- F4 Na1 P1 (R-3m, #166): HSE06@PBE calculated band gap 4.59 eV
- Pd1 Rh1 (P4/mmm, #123), keeping the CoPd lattice: DFT-PBE calculated band gap 0.00 eV